r²SCAN+D4 predicts that the (101) face of TaSe₃ (space group P2₁/m, #11) has a surface energy of 0.26 J/m2. r²SCAN+rVV10 gives the (11̄4) face of (CO₂)(TeF₆) (space group P1̄, #2) a surface energy of 0.12 J/m2. r²SCAN+rVV10 gives TlSiTe₂ (space group I4̄2m, #121) (remark: with most of the surface rearranged) a mean surface energy of the equilibrium shape of 0.21 J/m², a flatness of the equilibrium shape of 1, an elongation of the equilibrium shape of 1.36, a sphericity of the equilibrium shape of 0.90 and a formation energy of a 5 nm particle of -0.096 eV per atom. DFT (r2SCAN) predicts that AlGeAsO₆ (space group P4₂nm, #102) has a theoretical band gap of 2.68 eV.